Computed values

rev-vdW-DF2//r2SCAN+rVV10 predicts that the reaction N(surface) + 3/2 F2(g) → 3 F(surface) + 1/2 N2(g) on beta-Si3N4(0001) initially bearing 6.0 × 10¹⁴ F/cm² and 6.0 × 10¹⁴ NH/cm², with one N replaced by 3 F at each of 2.7 × 10¹⁴ sites/cm² (periodic surface cell, 1.50 nm² in area) (remark: not checked against measurements; a rebuilt layer, which a real surface needn't reach; this coverage is unstable against its neighbours, or a lower structure was missed) has a ΔEr averaged over coverage from 0 to this value of -9.33 eV.

DFT-r2SCAN predicts that Li_Ga in beta-gallium oxide in C2/m (charge -2, on the Ga site with 6 O at 1.94 to 2.07 Å, atom: Ga with 6 O at 1.87 to 2.16 Å, 3.0 Å from the defect) has a ground-state q_Bader(Ga) of 1.99 e and a Bader charge difference Δq of Ga (defective minus pristine crystal) of -0.01 e.

HSE06-D3(BJ)//r2SCAN+rVV10 gives the reaction Zn* + 2 F* + Sn(acac)2(g) → Zn vacancy + ZnF(acac)(g) + SnF(acac)(g) at a top Zn atom (originally bonded to 5 F) on ZnF2(110) slab (periodic surface cell, 1.65 nm² in area) (remark: r2SCAN+rVV10 missed its lab check on which materials etch) an overall reaction energy, normalized per atom removed of 2.80 eV.

detailed balance with unit sticking on r2SCAN+rVV10//rev-vdW-DF2 gives Al(CH3)3 adsorbed on the Al-terminated RuAl(100) surface (remark: the same calculation in rev-vdW-DF2 missed its lab check on binding energies) a log10 of the rate constant for desorption in s⁻¹ at 200 °C of 1.4, a log10 of the rate constant for desorption in s⁻¹ at 300 °C of 4.4 and a log10 of the rate constant for desorption in s⁻¹ at 400 °C of 6.5.

a mean-field microkinetic model on rev-vdW-DF2 (worse than guessing on published processes) predicts that the thermal ALD recipe for Mo on the Mo(110) substrate that doses bis(ethylcyclopentadienyl)molybdenum(IV) dihydride and then (CH3)3CNH2 (doses: 10 Pa for 2 s then 100 Pa for 10 s, with 5 s purges) (remark: this model missed its lab check; the precursor already loosens a ligand as it lands; the model has no sink for the precursor's carbon, so any that stays limits growth; no growth of Mo, with solid MoC favoured; that may be false, as this functional puts deposition too far uphill) has a net areal density of Mo atoms added per cycle at 100 °C of 0.00 atoms/nm² and a net areal density of Mo atoms added per cycle at 200 °C of 0.00 atoms/nm².

r2SCAN-D4//ωB97X-D3(BJ) gives the gas-phase dissociative ionization e⁻ + AlMe(OSiH3) → Al(OSiH3) + CH3⁺ + 2 e⁻ (remark: not checked against measurements) a thermochemical threshold Eth(0 K) of 11.66 eV.

RPA+rSE@PBEsol//r2SCAN+rVV10 predicts that MoO2Cl2 adsorbed on fluorinated monoclinic HfO2(001) with 7.6 bridging F per nm² (0.95 intact molecules per nm²) (remark: not checked against measurements; partly dissociated, with a bond stretched by over 18%; one of several forms of this termination; the surface is metastable, as it has a lower form) has a ΔE_ads (negative means binding) of -2.37 eV.

r2SCAN+rVV10//rev-vdW-DF2 predicts that CCHC(CHC)CHC adsorbed on Ni(111) (remark: the same calculation in rev-vdW-DF2 missed its lab check) has a formation energy w.r.t. CH4(g) + H2(g) of 9.72 eV.

PW6B95-D3(BJ)//ωB97X-D3(BJ) gives the gas-phase addition of BH3 to MoO2Cl2 to form MoH(O)(BH2O)Cl2 (remark: not checked against measurements) a relative enthalpy ΔH of the singlet TS in step 2 of 2 at 298 K (separated reactants as zero) of -59.1 kJ/mol.

one-shot HSE06 on r2SCAN+rVV10 orbitals and geometries gives an isolated slab with 6 metal-atom layers built from bulk ferroelectric Pca21 ZrO2 in the (001) orientation (polar axis along c, 1×2 supercell, 1 O²⁻ transferred from the negative to the positive surface per 53 Å²) (remark: not checked against measurements; the k-mesh can miss a band edge) an electron affinity from the bulk CBM at the positive polar surface of 2.53 eV and a bulk-based EA of the negatively polarized surface of 3.14 eV.

PBEsol on rescaled r2SCAN geometries predicts that interstitial oxygen diffusion in platinum dialuminide in Fm-3m (remark: not checked against measurements; a lower, broken-up form of the interstitial isn't counted) has a migration energy for three-dimensional diffusion excluding zero-point energy of 0.15 eV and a ZPE-corrected 3D migration barrier (ZPE from r2SCAN) of 0.13 eV.

r2SCAN + one-dimensional multiphonon theory with HSE06 coupling gives a nearest-neighbor V_In–V_O pair in IGZO in P2/m (ordered cation sublattice, sites In(6 O, d̄ = 2.19 Å) and O(3 In + 1 Zn, d̄ = 2.12 Å), M = 1 μB at q = +2 and 2 μB at q = +1, metastable state for q = +1) (remark: one charge is never the lowest (negative U); a lower electronic state was found; one charge would lose its carrier to a band; such values missed their lab check badly, and real capture can be far faster) a σp (direct multiphonon, 300 K, q = +1) of 4.1e-24 cm².

transition-state theory on r2SCAN-D4//PBE0-D3(BJ) gives the gas-phase reaction InMe2(nBu) → InHMe2 + C4H8 (C4H8: 1-butene) (remark: not checked against measurements) a log10 of the high-pressure-limit unimolecular rate constant k∞ in s⁻¹ at 200 °C of -1.7, a log10 of the high-pressure-limit unimolecular rate constant k∞ in s⁻¹ at 300 °C of 0.8 and a log10 of the high-pressure-limit unimolecular rate constant k∞ in s⁻¹ at 400 °C of 2.6.

transition-state theory on r2SCAN+rVV10 predicts that tricarbonyl(trimethylenemethane)ruthenium adsorbed on a full inhibitor layer of acetylacetone (enol) (bound by Hacac + OH* → C5H7O2* + H2O; 2.0 per nm²), less one molecule per cell, on a-TiO2 slab with 4.1 surface OH per nm² (in-plane cell area 1.46 nm², pressure of the gas 10 Pa) (remark: not checked against measurements; one patch of a glass that a learned potential made; with estimated vibrations) has a log10 of the equilibrium fractional coverage by the intact molecule at 250 °C, ignoring reactions of -6.9.

DFT-r2SCAN gives an H atom (neighbours Ga at 1.58 Å (which has 3 O), Zn at 2.05 Å (4 O); nearest O at 2.40 and 2.62 Å) at an O vacancy holding one H (charge +1; as H on metal; the missing O was bonded to 1 In, 2 Ga and 1 Zn; nearest metals Ga at 1.8 Å, Zn at 2.0 Å, Ga at 2.3 Å, In at 2.6 Å and In at 3.3 Å) in amorphous In-Ga-Zn oxide (In:Ga:Zn = 2:1:3) (remark: such values missed their lab check, which had only other elements; a learned potential made the glass) a ²H quadrupolar coupling constant (C_Q) of 0.066 MHz and an EFG asymmetry parameter η of 0.21.

B3LYP-D4/C-PCM with no outer waters predicts that [ZnCl2(H2O)2]⁰(aq) (tetrahedral, spin multiplicity 1) has an O–H bond length for the most positively charged H of 0.973 angstrom, a zero-point energy correction of 134.1 kJ/mol and a number of atoms coordinated to Zn of 4.

r2SCAN + harmonic transition-state theory gives a non-defective Si–O linkage near the a-SiO2/a-InGaZnO4 heterointerface (model 2) (0.8 Å into the amorphous SiO2 from interface 2, total charge 0, reaction: Si-O + H2O → Si-OH + H-O) (remark: one path at one site in one model; an end point may not be fully relaxed; more than one step, with one saddle converged; only H's modes are counted, with one too many at the saddle; no tunnelling; not checked against measurements) a KIE (kH/kD) of the forward reaction at 125 °C of 1.1 and a KIE (kH/kD) of the forward reaction at 400 °C of 1.1.

harmonic transition-state theory on RPBE//rev-vdW-DF2 gives the reaction Mo(N(CH3)2)4* → Mo(N(CH3)2)3* + N(CH3)2* on Si-terminated tetragonal MoSi2(112) precovered with 3.6 N(CH3)2 per nm² (slab area 1.65 × 10⁻¹⁴ cm² per cell) (remark: DFT didn't follow the whole path; may be too fast, as any rise to the separated fragments isn't counted; the reactant is unbound in this method, so this means little) a lg(k_fwd/s⁻¹) at 200 °C of -68.1, a lg(k_fwd/s⁻¹) at 300 °C of -55.2 and a lg(k_fwd/s⁻¹) at 400 °C of -46.2.

DFT-r2SCAN gives As substituting for Si at the C-core basal-plane 90° Shockley partial in silicon carbide in P63mc (4H polytype, Burgers vector 1/3⟨1-100⟩, line along ⟨11-20⟩, glide plane (0001), core structure: glide set, with the double-period reconstruction, one defect per 12.3 Å of line) a nearest-neighbour distance of As in the bulk, charge state +1 of 1.92 angstrom and a Löwdin charge of As in the bulk, charge state +1 of 1.20 e.

DFT-r2SCAN gives diffusion of the Ge interstitial or interstitialcy along the Σ5 (210)[001] symmetric tilt grain boundary in diamond-cubic Si (q = 0) (remark: not checked against measurements) a segregation energy relative to the same defect in bulk Si (negative = favorable) of -1.48 eV.

r2SCAN+rVV10 predicts that the reaction NH3(g) → NH2* + H* (dissociative adsorption; NH2 goes to the Al adatom and H to the N rest atom) at an adatom and the nearest rest atom (bare Al and bare N) on clean AlN(000-1)-2×2 with Al adatoms (1.00 nm² cell) (remark: this method missed its lab check on barriers) has an activation energy from the adsorbed state of 0.40 eV, an ETS − E(separated reactants) of -1.50 eV and a reverse barrier of 1.67 eV.

LC-ωPBE-D3(BJ)/SMD//B3LYP-D4 predicts that Ge–Ge bond oxidation in GeH(OH)2-GeH3 (a germanium cluster model) by H2O2 in aqueous solution (stepwise oxidation mechanism, 3 additional explicit waters, etchant concentration 1 mol/L) (remark: this method missed its lab check; in ωB97M-V/SMD it lies below a neighboring minimum, so is no barrier from that side) has a first transition-state Gibbs energy referenced to infinitely separated reactants (germanium–oxygen bond formation and 2 hydrogen transfers, 25 °C) of 87.6 kJ/mol.

HSE06-D3//r2SCAN+rVV10 predicts that RuCp2 adsorbed on bare wurtzite ZnO(10-10) (0.75 intact molecules per nm²) (remark: not checked against measurements) has a ΔE_ads (negative means binding) of -1.07 eV.

ωB97M-V//r2SCAN+rVV10 gives the reaction SiH3Cl(g) → SiH3* + Cl* (dissociative adsorption; SiH3 goes to the Ge atom and Cl to the Si atom) at the two atoms of one dimer (bare Si and bare Ge) on hydrogen-passivated (2×1) reconstruction of the silicon (001) surface, outside the reaction site (slab model with a 2.36 nm² lateral cell) (remark: not checked against measurements) an adsorption energy prior to reaction, negative for binding of -0.56 eV and a reaction energy from separated reactants to product of -2.30 eV.